Simulation summary

We ran DFT-r2SCAN on Sc₅ZrAs₆ in C2/m, No. 12 and found that its electrons per atom (filled shells, Sc 3d) is 1.8, its electrons per atom (filled shells, Zr 4d) is 2.9, its electrons per atom (filled shells, As 4s) is 1.6, its band centre from the Fermi level (filled shells, As 4s) is -11.20 eV, its electrons per atom (filled shells, As 4p) is 4.0 and its band centre from the Fermi level (filled shells, As 4p) is -3.15 eV.